Simulation summary

SnHfO3 (space group R3m), -4.5% biaxial strain in the (0001) plane, other dimensions held
functional: PET-OMAD-S (machine-learned potential)
ΔE vs. the undeformed cell: 71.45 meV per atom
avg. in-plane stress (+ = tension): -19.90 GPa

ScZrTaO6 (space group P4_2nm, no. 102), biaxially strained by +2.4% in the (001) plane
functional: MACE-MPA-0+D3(BJ) (machine-learned potential)
ΔE vs. the undeformed cell: 14.69 meV per atom
avg. in-plane stress (+ = tension): 7.681 GPa

In3GaTe2Se2 (space group R3m, no. 160), [1-100]–[11-20] shear strain: +1.5%
functional: PET-MAD-S 1.6+D3(BJ) (machine-learned potential)
ΔE vs. the undeformed cell: 0.390 meV per atom
stress in shear: 0.300 GPa

Cd2SnSiP4 (space group I-4, no. 82), biaxially strained by +1.2% in the (110) plane
functional: PBEsol
ΔE vs. the undeformed cell: 2.752 meV per atom
avg. in-plane stress (+ = tension): 1.592 GPa

Ga2AlN3 (space group P3m1), +2% uniaxial strain along [0001]
functional: vdW-DF3-opt1
ΔE vs. the undeformed cell: 5.041 meV per atom
stress along the uniaxial loading direction (positive for tension): 7.340 GPa

beta-Si3N4 (space group P6_3/m, no. 176), ε = +2% along [0001], all other strain components zero
functional: PBEsol
ΔE vs. the undeformed cell: 6.695 meV per atom
stress along the uniaxial loading direction (positive for tension): 10.06 GPa

ordered Ge0.5Si0.5C (space group R3m, no. 160), uniaxial strain ε = -1% along [0001]
functional: r2SCAN
ΔE vs. the undeformed cell: 1.789 meV per atom
stress along the uniaxial loading direction (positive for tension): -4.874 GPa

NiPt2Au9 (space group C2/m, no. 12), under biaxial strain of +3% in the (001) plane, other dimensions fixed
functional: PET-OMat-S (machine-learned potential)
ΔE vs. the undeformed cell: 27.65 meV per atom
avg. in-plane stress (+ = tension): 7.884 GPa

CaS (space group P6_3/mmc, no. 194), uniaxial strain ε = -0.5% along [11-20]
functional: MACE-MPA-0 (machine-learned potential)
ΔE vs. the undeformed cell: 0.147 meV per atom
stress along the uniaxial loading direction (positive for tension): -0.399 GPa

La4Ti3O12 (space group R-3, no. 148), biaxially strained by +2.4% in the (11-20) plane
functional: r2SCAN
ΔE vs. the undeformed cell: 12.21 meV per atom
avg. in-plane stress (+ = tension): 6.298 GPa

NbAsS (space group Immm, no. 71), uniaxial strain ε = +1.5% along [001]
functional: SevenNet-0 (machine-learned potential)
ΔE vs. the undeformed cell: 1.036 meV per atom
stress along the uniaxial loading direction (positive for tension): 1.245 GPa

Sr6ZrO8 (space group Fm-3m, no. 225), uniaxial strain ε = +3% along [111]
functional: rigid-ion Morse (force field)
ΔE vs. the undeformed cell: 4.424 meV per atom
stress along the uniaxial loading direction (positive for tension): 2.718 GPa